Simulation summary

[transition-state theory on optB88-vdW//r2SCAN+rVV10] non-crystalline Si3N4 with 4.3 surface NH2 and 4.3 surface NH per square nanometer, MoCl5 adsorbed on a full inhibitor layer of pivalic acid (bound by tBuCOOH + NH2* → C5H9O2* + NH3; 3.4 per nm²), less one molecule per cell,, 1.16 nm² cell (remark: not checked against measurements; one patch of a glass that a learned potential made; the slab has a lower form; with estimated vibrations): Arrhenius E_des for intact molecular desorption at 400 °C = 1.25 eV, log10 of the molecular desorption rate constant in s⁻¹ at 250 °C = 7.0, log10 of the molecular desorption rate constant in s⁻¹ at 400 °C = 9.7, log10 of the molecular desorption rate constant in s⁻¹ at 550 °C = 11.4
[transition-state theory on optB88-vdW//r2SCAN+rVV10] amorphous HfO2 with 6.7 OH per nm², methoxo(methyl)bis(methylcyclopentadienyl)hafnium adsorbed on a full inhibitor layer of (dimethylamino)trimethylsilane (bound by SiMe3(NMe2) + H* → SiC3H9* + C2H7N; 2.5 per nm²), less one molecule per cell,, 1.19 nm² cell (remark: not checked against measurements; one patch of a glass that a learned potential made; with estimated vibrations): Arrhenius E_des for intact molecular desorption at 250 °C = 1.30 eV, log10 of the molecular desorption rate constant in s⁻¹ at 150 °C = 3.2, log10 of the molecular desorption rate constant in s⁻¹ at 250 °C = 6.2, log10 of the molecular desorption rate constant in s⁻¹ at 350 °C = 8.2
[transition-state theory on rev-vdW-DF2//r2SCAN+rVV10] bare W(110), iodoethane adsorbed, 1.13 nm² cell (remark: this method missed its lab check on desorption): Arrhenius E_des for intact molecular desorption at 250 °C = 1.25 eV, log10 of the molecular desorption rate constant in s⁻¹ at 150 °C = 1.4, log10 of the molecular desorption rate constant in s⁻¹ at 250 °C = 4.3, log10 of the molecular desorption rate constant in s⁻¹ at 350 °C = 6.2, log10 of the molecular desorption rate constant in s⁻¹ at 450 °C = 7.6
[transition-state theory on rev-vdW-DF2//r2SCAN+rVV10] amorphous SiO2 with 4.1 OH per nm², methoxo(methyl)bis(methylcyclopentadienyl)hafnium adsorbed on a full inhibitor layer of acetic acid (bound by AcOH + OH* → C2H3O2* + H2O; 3.4 per nm²), less one molecule per cell,, 1.45 nm² cell (remark: not checked against measurements; one patch of a glass that a learned potential made; the slab has a lower form; with estimated vibrations): Arrhenius E_des for intact molecular desorption at 250 °C = 0.86 eV, log10 of the molecular desorption rate constant in s⁻¹ at 150 °C = 8.4, log10 of the molecular desorption rate constant in s⁻¹ at 250 °C = 10.4, log10 of the molecular desorption rate constant in s⁻¹ at 350 °C = 11.8
[transition-state theory on ωB97M-V//r2SCAN+rVV10] amorphous Ta2O5 with 4.7 OH per nm², H2O adsorbed on a full inhibitor layer of bis(dimethylamino)dimethylsilane (bound by SiMe2(NMe2)2 + H* → SiC4H12N* + C2H7N; 3.1 per nm²), 1.27 nm² cell (remark: r2SCAN+rVV10 missed its lab check on layers' densities and losses; one patch of a glass that a learned potential made; the slab has a lower form): Arrhenius E_des for intact molecular desorption at 250 °C = 0.66 eV, log10 of the molecular desorption rate constant in s⁻¹ at 150 °C = 8.3, log10 of the molecular desorption rate constant in s⁻¹ at 250 °C = 9.8, log10 of the molecular desorption rate constant in s⁻¹ at 350 °C = 10.8, log10 of the molecular desorption rate constant in s⁻¹ at 450 °C = 11.5
[transition-state theory on HSE06-D3(BJ)//r2SCAN+rVV10] Cu2O(100) with 5.6 bridging OH per nm² (a model of copper's native oxide), (dimethylamino)trimethylsilane adsorbed, 1.43 nm² cell (remark: not checked against measurements): Arrhenius E_des for intact molecular desorption at 250 °C = 0.97 eV, log10 of the molecular desorption rate constant in s⁻¹ at 150 °C = 6.2, log10 of the molecular desorption rate constant in s⁻¹ at 250 °C = 8.4, log10 of the molecular desorption rate constant in s⁻¹ at 350 °C = 9.9, log10 of the molecular desorption rate constant in s⁻¹ at 450 °C = 11.0
[transition-state theory on optB88-vdW//r2SCAN+rVV10] amorphous TiO2 with 4.1 OH per 100 Å² of surface, MoO2Cl2 adsorbed on a full inhibitor layer of aniline (bound by aniline + OH* → C6H6N* + H2O; 2.7 per nm²), 1.46 nm² cell (remark: not checked against measurements; one patch of a glass that a learned potential made; with estimated vibrations): Arrhenius E_des for intact molecular desorption at 400 °C = 1.46 eV, log10 of the molecular desorption rate constant in s⁻¹ at 250 °C = 3.4, log10 of the molecular desorption rate constant in s⁻¹ at 400 °C = 6.5, log10 of the molecular desorption rate constant in s⁻¹ at 550 °C = 8.5
[transition-state theory on ωB97M-V//r2SCAN+rVV10] AlN(0001) with every outermost Al atom capped, 75% by NH2 and 25% by NH3, dicarbonyl(cyclopentadienyl)(ethyl)ruthenium adsorbed, 1.00 nm² cell (remark: not checked against measurements; the polar slab has an unscreened field): Arrhenius E_des for intact molecular desorption at 250 °C = 0.60 eV, log10 of the molecular desorption rate constant in s⁻¹ at 150 °C = 10.5, log10 of the molecular desorption rate constant in s⁻¹ at 250 °C = 11.9, log10 of the molecular desorption rate constant in s⁻¹ at 350 °C = 12.8
[transition-state theory on r2SCAN+rVV10] bare Ru(0001) surface, HfCl4 adsorbed, 1.01 nm² cell: Arrhenius E_des for intact molecular desorption at 250 °C = 2.80 eV, log10 of the prefactor of molecular desorption in s⁻¹ at 250 °C = 17.1, log10 of the molecular desorption rate constant in s⁻¹ at 150 °C = -16.3, log10 of the molecular desorption rate constant in s⁻¹ at 250 °C = -9.9, log10 of the molecular desorption rate constant in s⁻¹ at 350 °C = -5.6, log10 of the molecular desorption rate constant in s⁻¹ at 450 °C = -2.5
[transition-state theory on optB88-vdW//r2SCAN+rVV10] bare Mo(110) surface, MoCl5 adsorbed on a full inhibitor layer of tris(dimethylamino)(methyl)silane (bound by SiMe(NMe2)3 → SiC5H15N2* + C2H6N*; 1.3 per nm²), 1.54 nm² cell (remark: not checked against measurements; the adsorbed precursor is ionized, so this holds only at about one per cell; with estimated vibrations): Arrhenius E_des for intact molecular desorption at 400 °C = 1.97 eV, log10 of the molecular desorption rate constant in s⁻¹ at 250 °C = -2.1, log10 of the molecular desorption rate constant in s⁻¹ at 400 °C = 2.1, log10 of the molecular desorption rate constant in s⁻¹ at 550 °C = 4.8
[transition-state theory on rev-vdW-DF2//r2SCAN+rVV10] clean TiN(100), trichloro(propyl)silane adsorbed, 1.16 nm² cell (remark: not checked against measurements): Arrhenius E_des for intact molecular desorption at 250 °C = 1.52 eV, log10 of the molecular desorption rate constant in s⁻¹ at 150 °C = 0.6, log10 of the molecular desorption rate constant in s⁻¹ at 250 °C = 4.1, log10 of the molecular desorption rate constant in s⁻¹ at 350 °C = 6.4, log10 of the molecular desorption rate constant in s⁻¹ at 450 °C = 8.1
[transition-state theory on rev-vdW-DF2//r2SCAN+rVV10] bare Cu(111) surface, HfCl4 adsorbed on a full inhibitor layer of acetylacetone (enol) (bound by Hacac → C5H7O2* + ½ H2; 2.7 per nm²), 1.48 nm² cell (remark: not checked against measurements; the inhibitors move aside, over an unknown barrier; with estimated vibrations): Arrhenius E_des for intact molecular desorption at 250 °C = 1.67 eV, log10 of the molecular desorption rate constant in s⁻¹ at 150 °C = -3.1, log10 of the molecular desorption rate constant in s⁻¹ at 250 °C = 0.7, log10 of the molecular desorption rate constant in s⁻¹ at 350 °C = 3.3
[transition-state theory on rev-vdW-DF2//r2SCAN+rVV10] amorphous Al2O3 with 7.2 OH per 100 Å² of surface, trimethylgallium adsorbed, 1.11 nm² cell (remark: not checked against measurements; includes a surface proton's move; one patch of a glass that a learned potential made; the slab has a lower form): Arrhenius E_des for intact molecular desorption at 250 °C = 0.94 eV, log10 of the molecular desorption rate constant in s⁻¹ at 150 °C = 7.1, log10 of the molecular desorption rate constant in s⁻¹ at 250 °C = 9.3, log10 of the molecular desorption rate constant in s⁻¹ at 350 °C = 10.7, log10 of the molecular desorption rate constant in s⁻¹ at 450 °C = 11.7
[transition-state theory on rev-vdW-DF2//r2SCAN+rVV10] bare Pt(111) surface, HfCl4 adsorbed on a full inhibitor layer of aniline (bound by aniline → aniline*; 1.8 per nm²), 1.67 nm² cell (remark: not checked against measurements; it binds more strongly between the inhibitors; rates may be too high at low temperature; with estimated vibrations): Arrhenius E_des for intact molecular desorption at 250 °C = 1.01 eV, log10 of the molecular desorption rate constant in s⁻¹ at 150 °C = 4.1, log10 of the molecular desorption rate constant in s⁻¹ at 250 °C = 6.4, log10 of the molecular desorption rate constant in s⁻¹ at 350 °C = 8.0
[transition-state theory on optB88-vdW//r2SCAN+rVV10] hydroxylated (-111) surface of monoclinic ZrO2, with 4.5 bridging OH groups per nm², MoO2Cl2 adsorbed on a full inhibitor layer of bis(dimethylamino)dimethylsilane (bound by SiMe2(NMe2)2 + H* → SiC4H12N* + C2H7N; 2.3 per nm²), less one molecule per cell,, 1.33 nm² cell (remark: not checked against measurements; with estimated vibrations): Arrhenius E_des for intact molecular desorption at 400 °C = 2.51 eV, log10 of the molecular desorption rate constant in s⁻¹ at 250 °C = -5.5, log10 of the molecular desorption rate constant in s⁻¹ at 400 °C = -0.1, log10 of the molecular desorption rate constant in s⁻¹ at 550 °C = 3.3